formula & space group & system & theory & result \\
\hline
Sn$_{4}$S$_{5}$ & I4/m & - & r²SCAN & mean density of states in a window of roughly ±0.2 eV centred on E$_{F}$ 0.382 states/eV per atom; G$_{VRH}$ 22.03 GPa; E$_{Hill}$ 57.77 GPa; elastic modulus C$_{11}$ 89.51 GPa; elastic modulus C$_{12}$ 27.11 GPa; elastic modulus C$_{13}$ 30.23 GPa \\
Sr$_{4}$CaZn & P4/mmm & (101)-oriented surface, d$_{slab}$ = 11.5 Å & PBEsol & mean density of states in a window of roughly ±0.2 eV centred on E$_{F}$ 1.430 states/eV per atom \\
YTaAl & P4/nmm & - & vdW-DF & mean density of states in a window of roughly ±0.2 eV centred on E$_{F}$ 0.755 states/eV per atom \\
MgY$_{2}$Sc & P4/mmm & (110)-oriented surface, d$_{slab}$ = 12.4 Å & LDA & mean density of states in a window of roughly ±0.2 eV centred on E$_{F}$ 1.837 states/eV per atom \\